InGa4N2As3 [R3m] | HISS | theoretical bandgap energy: 0.00 eV
BaIrNiAs2 [I-4m2] | r2SCAN | theoretical bandgap energy: 0.00 eV